Calculated properties

DD-PBE0 on HSE06 geometries gives the complex formed by Ga on the As site and B at the Ga position (GaAs–BGa) in zinc-blende GaAs (charge -1, spin 1/2, about Cs symmetry, nucleus: As with 4 Ga at 2.45 to 2.46 Å, 4.1 Å from the atom with the most spin, mean of 2 alike) (remark: the isotropic part lacks core polarization) a ⁷⁵As isotropic hyperfine coupling constant a$_{iso}$ of 12.9 MHz and a ⁷⁵As anisotropic hyperfine constant b (A∥ = a + 2b) of 6.95 MHz.